DFT results

compound & symmetry & case & theory & remark & electron effective mass m* [m0] \\
\hline
C5H12O4 & I-4 & at 6 GPa & LDA & - & 0.81 \\
In2AlGa2P4As & Cm & +2.4% uniaxial strain along [100] & PBEsol & - & 0.08 \\
Na2SiSe3 & Cmc21 & - & r2SCAN & doubtful & 0.76 \\
orthorhombic YIn$_{3}$AlN$_{5}$ (yttrium indium aluminum nitride) & Imm2, no. 44 & - & HSE06 & - & 0.16 \\
monoclinic C$_{3}$H$_{9}$ClSi & P2$_{1}$/m, no. 11 & +2% biaxial strain in the (100) plane & SG4 & - & 0.57 \\
Al6GaP4As3 & R3m & +1.6% biaxial strain in the (0001) plane & r2SCAN & - & 0.35 \\
cubic Na$_{3}$TeF & Pm$\bar{3}$m, no. 221 & +1.5% biaxial strain in the (001) plane, other dimensions held & HSE06 & - & 0.25 \\
tetragonal OsIn$_{3}$ intermetallic & P4$_{2}$/mnm, no. 136 & - & BEEF-vdW & - & 0.62 \\
orthorhombic cadmium aluminum oxide (CdAl$_{2}$O$_{4}$) & Imma, no. 74 & +4.5% biaxial strain in the (001) plane, other dimensions held & r2SCAN & - & 0.29 \\
monoclinic Sn$_{4}$AtI$_{7}$ & Cm, no. 8 & - & optB86b-vdW & - & 0.30 \\
iodide of Millon's base (Hg$_{2}$NI) & - & - & PBEsol & - & 0.21 \\
trigonal InCuTiCl$_{6}$ (indium copper titanium chloride) & P312, no. 149 & - & TASK & doubtful: the gap is so narrow that the bands may be inverted & 2.00 \\
B-ditantalum pentoxide & C2/c, no. 15 & - & HSE06 & doubtful & 1.93 \\
orthorhombic Sn$_{2}$CdO$_{3}$ (tin cadmium oxide) & Pmn2$_{1}$, no. 31 & - & SCAN & - & 0.35 \\
trigonal Y$_{2}$H$_{2}$FBr$_{3}$ & P3m1, no. 156 & - & MVS & - & 3.23 \\
orthorhombic ordered Sc$_{0.875}$Al$_{0.125}$N & Imm2, no. 44 & at 8 GPa & PBEsol & - & 0.36 \\